DFT results

Ti2Pt2S3Se5 (Pm) (under uniaxial strain of +2.25% in the [001] direction) was studied in optB88-vdW, where its atomic volume equals 21.9 Å³ per atom.
Within PET-OMAD-S (machine-learned potential), ordered Mg0.25Cd0.75Te (I-42m) is found to have an atomic volume of 34.0 Å³ per atom.
Within HSE06, CuSi2 (P4/mmm) is found to have an atomic volume of 14.1 Å³ per atom.
Sc5GaN6 (Pmmm) was studied in vdW-DF3-opt1, where its atomic volume equals 11.0 Å³ per atom.